formula & symmetry & theory & result \\
\hline
KPrTe$_{2}$ & R-3m & PBEsol & calculated band gap 0.00 eV \\
ordered Mg$_{0.5}$Cd$_{0.25}$Hg$_{0.25}$Se & Cm & HSE06 & lattice constant a 7.434 Å; lattice constant b 4.293 Å; lattice constant c 14.15 Å; density 5.063 g/cm³; mean distance to the nearest neighbour 2.603 Å; mean distance from Cd to its 4 nearest neighbours 2.652 Å \\